DFT results

LiCdAl3Sb4 in P-42m
functional: r2SCAN+rVV10
calculated energy gap: 1.09 eV

Cs<sub>2</sub>HgCd<sub>2</sub>Te<sub>3</sub>S in C2
functional: hybrid DFT (HSE06)
calculated energy gap: 2.22 eV

intermetallic Ru<sub>2</sub>VIn in Fm-3m
functional: hybrid DFT (HSE06)
calculated energy gap: 0.18 eV

TlBaAsO<sub>4</sub> in Pnma
functional: hybrid DFT (HSE06)
calculated energy gap: 4.93 eV

potassium cadmium phosphide KCdP<sub>3</sub> in P2<sub>1</sub>2<sub>1</sub>2<sub>1</sub>
functional: hybrid DFT (HSE06)
calculated energy gap: 1.81 eV

zinc beryllium selenide ZnBe<sub>3</sub>Se<sub>4</sub> in P6<sub>3</sub>mc
functional: hybrid DFT (HSE06)
calculated energy gap: 3.72 eV

intermetallic Co<sub>17</sub>Al<sub>15</sub> in P4/mmm
functional: DFT (r2SCAN)
calculated energy gap: 0.00 eV

YAlTeO<sub>6</sub> in P312
functional: hybrid DFT (HSE06)
calculated energy gap: 5.66 eV